Calculated properties

## Hf3FePt12 (P4/mmm), neutral Hf vacancy (site 1 of 2), 32-atom cell
r2SCAN+rVV10 results
density of electronic states g(E) within roughly 0.4 eV on either side of the Fermi level: 0.581 states/eV per atom
degree of spin polarisation around EF: -9.67 %
net spin magnetic moment per cell: 10.2 Bohr magnetons
maximum atom-resolved spin moment: 3.701 Bohr magnetons

## Mg3Y3PdCuAl (P3, #143), neutral antisite Pd on the Y sublattice (Pd_Y), 27 atoms per supercell
r²SCAN results
density of electronic states g(E) within roughly 0.4 eV on either side of the Fermi level: 0.651 states/eV per atom

## MoPt9Cu2 (P4/mmm)
GGA-PBEsol results
density of electronic states g(E) within roughly 0.4 eV on either side of the Fermi level: 0.968 states/eV per atom

## CrPd5Te (P4/mmm, #123), I atom occupying a Te lattice site (I_Te), 1 out of 4
r²SCAN results
remark: not the ground state
density of electronic states g(E) within roughly 0.4 eV on either side of the Fermi level: 0.823 states/eV per atom
degree of spin polarisation around EF: 58.04 %
net spin magnetic moment per cell: 16.03 Bohr magnetons
maximum atom-resolved spin moment: 3.664 Bohr magnetons

## ZrNi2Si2 (I4/mmm), Cd substituting for Zr, 1 in 5
r²SCAN results
density of electronic states g(E) within roughly 0.4 eV on either side of the Fermi level: 0.520 states/eV per atom

## BaZn6Si2 (P4/mmm, #123), Cd atom occupying a Zn lattice site (Cd_Zn) (12-fold site), 1 out of 24
r2SCAN+D4 results
density of electronic states g(E) within roughly 0.4 eV on either side of the Fermi level: 0.247 states/eV per atom

## TaNbW2 (F-43m, #216), Ti atom occupying a Nb lattice site (Ti_Nb), 1 out of 8
BLYP results
density of electronic states g(E) within roughly 0.4 eV on either side of the Fermi level: 0.735 states/eV per atom

## Ti2PtAl3 (P63/mmc, #194)
BEEF-vdW results
density of electronic states g(E) within roughly 0.4 eV on either side of the Fermi level: 0.868 states/eV per atom
degree of spin polarisation around EF: -9.17 %
maximum atom-resolved spin moment: 0.504 Bohr magnetons

## 1T-TiSe2 (P-3m1)
HSE06+D3(BJ) results
density of electronic states g(E) within roughly 0.4 eV on either side of the Fermi level: 0.179 states/eV per atom

## Fe4Co3Ni9 (P-4m2, #115)
HSE12s results
remark: doubtful: the cell isn't fully relaxed
density of electronic states g(E) within roughly 0.4 eV on either side of the Fermi level: 0.345 states/eV per atom
degree of spin polarisation around EF: -39.61 %
maximum atom-resolved spin moment: 3.708 Bohr magnetons

## NiCu3O6 (Cmmm, #65)
r²SCAN results
density of electronic states g(E) within roughly 0.4 eV on either side of the Fermi level: 0.306 states/eV per atom
degree of spin polarisation around EF: -11.09 %
maximum atom-resolved spin moment: 0.949 Bohr magnetons

## Hf6CN (P-31c, #163), Cl atom occupying a C lattice site (Cl_C), 16.7% Cl doping
r²SCAN results
density of electronic states g(E) within roughly 0.4 eV on either side of the Fermi level: 0.564 states/eV per atom